DFT results

When the (001) surface of GeSiO4 [P2_1] (21.1 Å thick layer) is calculated with DFT-LDA (remark: doubtful: it includes the strain energy of another functional's geometry), the surface formation energy is 1.81 J m⁻².
When As [Cmce] is calculated with r2SCAN meta-GGA, the density of states within about 0.2 eV of the Fermi energy is 0.056 states/eV per atom.
We ran DFT (PBEsol) on SnHfSiGeO8 [I-4] and found that its enthalpy of mixing ΔH_mix from the I-4 end members HfSnGe2O8 and HfSnSi2O8 is 10.91 meV per atom.
We ran MACE-MPA-0 (machine-learned potential) on VTa2CN2 [P3m1] and found that its V/N is 10.4 Å³ per atom.
When Al3YN4 [Cmmm] is calculated with PET-OMat-S (machine-learned potential), the Hill-averaged shear modulus GH is 134.3 GPa, the modulus of elasticity (Hill average) is 329.8 GPa, the Poisson's ratio (Hill) is 0.228, the isotropic aggregate VP is 9.065 km s⁻¹, the aggregate shear-wave velocity VS is 5.379 km s⁻¹ and the θD from the mean sound velocity is 820.3 K.
We ran DFT (PBE) on a two-dimensional (2D) nanosheet of SnPb3I8 and found that its electron affinity χ is 3.86 eV.
When S substituting for Cl in B2 KCl [Pm-3m] (1 in 16) is calculated with r2SCAN meta-GGA, the lattice parameter a is 3.776 angstrom, the doped-site bond distance d_avg, averaged over the 8 nearest neighbours is 3.295 angstrom and the volume change per atom is 0.613 %.
When the (100) surface of WTaSi4 [C2/m] (16.0 Å thick layer) is calculated with r2SCAN meta-GGA (remark: doubtful: it includes the strain energy of another functional's geometry), the surface formation energy is 2.28 J m⁻².